When an In atom (bonded to 5 O; 2.39 Å from the defect) at an O vacancy (charge 0; the missing O was bonded to 2 In and 2 Ga; nearest metals Ga at 1.7 Å, In at 1.8 Å, In at 2.4 Å, Ga at 2.5 Å and In at 3.3 Å) in amorphous InGaZnO4 of low density (5.53 g/cm³) is calculated with DFT (r2SCAN) (remark: not checked against measurements; a learned potential made the glass; with the core hole its sign may differ), the initial-state In 1s core-level shift (CLS) from the mean In binding energy in the defect-free film is 0.28 eV and the initial-state ΔBE(In 1s) vs. the same atom without the defect is 0.16 eV.